compound & space group & case & theory & remark & result \\
\hline
AlB$_{3}$P$_{2}$As$_{2}$ & P3m1 & - & DFT (r2SCAN) & - & DOS within ~0.2 eV of E$_{F}$ 0.117 states/eV per atom \\
RuIr$_{8}$ & - & (110)-oriented film, about 12 Å thick ({100} on the underlying cubic axes), with Co for the outermost Ir & DFT (r2SCAN) & - & DOS within ~0.2 eV of E$_{F}$ 0.903 states/eV per atom; spin polarization near the Fermi level -3.41 %; maximum atom-resolved spin moment 2.188 Bohr magnetons \\
1T-TiSSe & - & - & LDA (VWN) & doubtful: the k-mesh, or the interpolation on it, may be too coarse & DOS within ~0.2 eV of E$_{F}$ 0.266 states/eV per atom \\
(10$\bar{1}$0)-oriented dimagnesium silicide surface & P$\bar{6}$2m & 18.2 Å film & mTASK & - & DOS within ~0.2 eV of E$_{F}$ 0.124 states/eV per atom \\
Nb$_{2}$Au & - & (100)-oriented film, about 8 Å thick, with Ta for the outermost Nb & hybrid DFT (HSE06) & - & DOS within ~0.2 eV of E$_{F}$ 0.488 states/eV per atom \\
(11$\bar{2}$0)-oriented ZrPdAg surface & P6$_{3}$/mmc & 7.1 Å film & DFT-LDA & doubtful & DOS within ~0.2 eV of E$_{F}$ 0.936 states/eV per atom \\
Y$_{2}$TeS & P6$_{3}$/mmc & - & DFT (PBEsol) & - & DOS within ~0.2 eV of E$_{F}$ 0.261 states/eV per atom; Voigt–Reuss–Hill shear modulus 47.68 GPa; Hill-averaged Young's modulus 120.3 GPa; elastic tensor component C$_{11}$ 125.8 GPa; elastic tensor component C$_{12}$ 53.05 GPa; elastic tensor component C$_{13}$ 65.86 GPa \\
(110)-oriented Pd$_{4}$Cu$_{5}$ surface & I4/mmm & 11.3 Å film & HISS & - & DOS within ~0.2 eV of E$_{F}$ 0.252 states/eV per atom \\
Y3AuZn2 & P-3m1 & (11-20) surface, 10.0 Å film & DFT (r2SCAN) & - & DOS within ~0.2 eV of E$_{F}$ 0.640 states/eV per atom \\
Cu$_{3}$SbTe$_{4}$ & I$\bar{4}$2m & - & SOGGA & - & DOS within ~0.2 eV of E$_{F}$ 0.357 states/eV per atom \\
(11$\bar{2}$0)-oriented Ti$_{2}$Ta$_{2}$Ru$_{3}$Cu surface & R3m & 10.9 Å film & r2SCAN+D3(BJ)-ATM & - & DOS within ~0.2 eV of E$_{F}$ 0.549 states/eV per atom \\
(100)-oriented Pd$_{2}$AgSn$_{8}$ surface & C2/m & 8.2 Å film & DFT (PBEsol) & - & DOS within ~0.2 eV of E$_{F}$ 0.556 states/eV per atom \\
(110)-oriented Ti$_{2}$FeIn surface & P4/mmm & 6.1 Å film & DFT-LDA & - & DOS within ~0.2 eV of E$_{F}$ 1.109 states/eV per atom \\
(11$\bar{2}$0)-oriented BaCaZn$_{2}$Sn$_{2}$ surface & P$\bar{3}$m1 & 7.0 Å film & DFT (PBEsol) & - & DOS within ~0.2 eV of E$_{F}$ 0.489 states/eV per atom \\
(11$\bar{2}$0)-oriented BaPd$_{2}$Au surface & R$\bar{3}$m & 11.6 Å film & r2SCAN+SOC & - & DOS within ~0.2 eV of E$_{F}$ 0.348 states/eV per atom \\
Rh$_{2}$Ni$_{3}$ & - & (001)-oriented film, about 13 Å thick ({110} on the underlying cubic axes), with Cu for the outermost Ni & DFT (PBEsol) & - & DOS within ~0.2 eV of E$_{F}$ 1.567 states/eV per atom; spin polarization near the Fermi level -2.94 %; maximum atom-resolved spin moment 0.602 Bohr magnetons \\
Mg3Tb & Fm-3m & - & v2-sregTM & doubtful & DOS within ~0.2 eV of E$_{F}$ 1.980 states/eV per atom; average Fermi velocity 1.321 10⁵ m/s; spin polarization near the Fermi level -79.07 % \\
Ti3GaN & P4/mbm & (100) surface, 14.1 Å film & DFT-LDA & - & DOS within ~0.2 eV of E$_{F}$ 0.933 states/eV per atom \\
Ni$_{5}$GeS$_{2}$ & I4/mmm & - & DFT-LDA & - & DOS within ~0.2 eV of E$_{F}$ 0.624 states/eV per atom \\
(0001)-oriented Mg$_{6}$Ir$_{2}$Ag surface & P$\bar{3}$m1 & 8.5 Å film & DFT (r2SCAN) & - & DOS within ~0.2 eV of E$_{F}$ 0.309 states/eV per atom \\
Mg2YGa4 & C2/c & (001) surface, 14.4 Å film & DFT (r2SCAN) & - & DOS within ~0.2 eV of E$_{F}$ 0.417 states/eV per atom \\
(0001)-oriented Ni$_{3}$AuBi$_{8}$ surface & R$\bar{3}$ & 7.5 Å film & WC & doubtful: the cells may differ in a second way, such as a distortion that only some of them made, so their differences needn't come from the stated change & DOS within ~0.2 eV of E$_{F}$ 0.619 states/eV per atom \\
Ta4Nb & I4/m & (001) surface, 11.5 Å film & DFT-LDA & - & DOS within ~0.2 eV of E$_{F}$ 1.124 states/eV per atom \\
W2PtPd3 & Pmm2 & - & hybrid DFT (HSE06) & - & DOS within ~0.2 eV of E$_{F}$ 0.422 states/eV per atom \\